Computed values

formula & system & method & C-H bond length in the transition state (breaking bond) [Å] & magnitude of the imaginary frequency at the transition state in the rigid-slab approximation [cm^-1] & net charge on the adsorbate at the saddle point (Bader partitioning) [e] & zero-point energy contribution to the forward activation barrier [eV] \\
\hline
the reaction EtCpH* → (EtCp)* + H* on Ru(0001) & EtCpH: 1-ethylcyclopentadiene & rev-vdW-DF2 & 1.46 & 888 & -0.35 & -0.11 \\
H-elimination step cyclo[CH2CH2CH2CH2CH2CH2]* → cyclo[CH2CH2CH2CH2CH2CH]* + H* on an Mo(111) slab & - & rev-vdW-DF2 & 1.60 & 750 & -0.38 & -0.19 \\